Simulation summary

We ran GGA-PBE on Lu2Ni12As7 (space group P-6) and found that its cell volume per atom is 14 Å^3/atom.

When trigonal InN₃Sc₂ (space group P3̄m1) is calculated with GGA-PBEsol, the G_H is 124.6 GPa, the E_Hill is 310.1 GPa, the single-crystal elastic constant C11 is 400.5 GPa, the single-crystal elastic constant C12 is 112.5 GPa and the single-crystal elastic constant C13 is 102.3 GPa.

We ran GGA-PBEsol on trigonal C₂SiW (space group P3m1) (under 8 GPa pressure) and found that its cell volume per atom is 11 Å^3/atom.

We ran GGA-PBE on GeSiO4 (space group P21) (-0.75% biaxial strain in the (001) plane) and found that its longest Ge–X distance (X = first-shell neighbor) is 1.768 Å and its relative change in the (001) interplanar spacing is 0.139 %.